## YbYI₅ [C2/m, No. 12]
r2SCAN+rVV10 results
volume: 41 Å³/atom